DFT-PBE predicts that KAuSn3 (space group I4mm) has a formation energy of -0.27 eV/atom.
DFT-r2SCAN predicts that chalcopyrite-type NaPN2 has a formation energy of -0.80 eV/atom.
r2SCAN+rVV10 predicts that BiSnI (space group P3m1) (NM calculation) has a formation energy of -0.11 eV/atom.
DFT-r2SCAN predicts that Li3YSb2 (space group P-3m1) has a formation energy of -0.98 eV/atom.